Calculated properties

DFT (PBE) run on Be5Ge3Si2N10 (Pm) finished: E_form = -0.8 eV/atom
r2SCAN+U run on Ac2NiTcO6 (P4/mbm, No. 127) finished: magnetic moment = 0.0 μB per atom
r2SCAN meta-GGA run on K3LaSb2 (P21/m) finished: E_form = -0.8 eV/atom
HSE06 hybrid DFT run on NaAuSeS (Cm) finished: computed band-gap energy = 0.7 eV
r2SCAN meta-GGA run on AgSn (P63/mmc, No. 194) finished: magnetic moment = 0.0 μB per atom
r2SCAN+rVV10 run on ScTeCl (Pmmn, No. 59) finished: ρ = 4.02 g/cm^3, decomposition energy ΔEd (compound minus competing phases) = 43 meV/atom, cohesive energy = 4.53 eV/atom
r2SCAN+rVV10 run on Cs2BaI4 (Cc) finished: magnetic moment = 0.0 μB per atom
DFT (PBEsol) run on Cs3MnF5 (P4/mmm, No. 123), compare: mixture finished: V_PBEsol = 20.88 Å^3/atom, E_form at the PBEsol level = -2.582 eV/atom, largest atomic magnetic moment calculated with the PBEsol functional = 4.08 Bohr magnetons
r2SCAN meta-GGA run on HfRhPd2 (P4/mmm, No. 123) finished: E_form = -0.8 eV/atom
r2SCAN meta-GGA run on Ca2Co2GaSi3 (Amm2, No. 38) finished: E_form = -0.4 eV/atom
r2SCAN+U run on Ni2B6O11 (C2, No. 5) finished: E_form = -2.3 eV/atom
r2SCAN+rVV10 run on K3WO3F3 (I4mm, No. 107) finished: computed band-gap energy = 1.0 eV [experimental value: K3WO3F3 (monoclinic, Cm): band gap 4.3 eV (298 K, minimum energy of interband transitions)]